Computed values

Formula & Case & Theory & Remark & Energy of the final state relative to the neutral passivated site alone and HF in the gas [eV] \\
\hline
threefold-coordinated Si atom bonded to two O and one Si near the interface of SiO$_2$ on Si$_{0.75}$Ge$_{0.25}$(110) strained to the in-plane lattice constant of Si & 1.4 Å into the amorphous SiO2 from interface 1, total charge 0, reaction: Si-H + HF → Si-F + H2 & r2SCAN+rVV10 & one path at one site in one model; the products have a lower arrangement; not checked against measurements & -1.15 \\